{"formula": "the reaction Ta((CH3)3CN)(N(CH3)2)(NH)* → Ta((CH3)3CN)(NH)* + N(CH3)2* on N-terminated ε-TaN(10-11)", "xc": "RPBE//rev-vdW-DF2", "remark": "the saddle has no imaginary mode on a rigid slab; the barrier may be too low, as DFT didn't follow the whole path", "activation energy from the adsorbed reactant [eV]": 1.21}
{"formula": "the reaction CHNH* → CNH* + H* on Si-terminated C49-TiSi2(021) (axes a < c < b)", "xc": "optB88-vdW//rev-vdW-DF2", "remark": "the same calculation in rev-vdW-DF2 missed its lab check", "activation energy from the adsorbed reactant [eV]": 0.74}
{"formula": "surface reaction CH₂C(CH₂)N_ads → CH₂CN_ads + CH₂_ads on CoSi₂(111), Si termination", "xc": "optB88-vdW//rev-vdW-DF2", "remark": "the same calculation in rev-vdW-DF2 missed its lab check", "activation energy from the adsorbed reactant [eV]": 1.82}
{"formula": "elementary step Si(CH₃)₃* + * → Si(CH₃)₂* + CH₃* on Mo(110)", "xc": "RPBE//rev-vdW-DF2", "activation energy from the adsorbed reactant [eV]": 0.61}
{"formula": "CH₃CCH* → CH₃CC* + H* on Al-precovered Al/Ni-terminated NiAl(110) (12.8 Al/nm²)", "case": "0.94 nm² of surface per periodic cell", "xc": "optB88-vdW//rev-vdW-DF2", "remark": "the same calculation in rev-vdW-DF2 missed its lab check on clean surfaces' barriers", "activation energy from the adsorbed reactant [eV]": 1.79, "reverse activation barrier from the separately adsorbed products [eV]": 1.11, "apparent activation energy relative to the gas-phase reactant [eV]": -0.02, "coverage-induced shift of the transition-state energy from its clean-surface value, both relative to the gas phase [eV]": 0.49}
{"formula": "amidinate ligand loss from adsorbed Al(iPr-amd)(CH₃) to give Al(CH₃)* and iPr-amd* on the mixed Al–Co termination of CoAl(110)", "case": "iPr-amd: N,N'-diisopropylacetamidinate", "xc": "optB88-vdW//rev-vdW-DF2", "remark": "the same calculation in rev-vdW-DF2 missed its lab check", "activation energy from the adsorbed reactant [eV]": 0.62}
{"formula": "CH₃CH(CH₂)CH₃ ligand dissociation on Al/Rh-terminated RhAl(110) (Al(CH₃CH(CH₂)CH₃)F* → AlF* + CH₃CH(CH₂)CH₃*)", "xc": "r2SCAN+rVV10//rev-vdW-DF2", "remark": "the same calculation in rev-vdW-DF2 missed its lab check", "activation energy from the adsorbed reactant [eV]": 0.43}
{"formula": "the reaction cyclo[CH(SiH)CHCHCHCH]* → cyclo[CH(Si)CHCHCHCH]* + H* on Ru/Si-terminated CsCl-type RuSi(110)", "xc": "RPBE//rev-vdW-DF2", "activation energy from the adsorbed reactant [eV]": 0.80}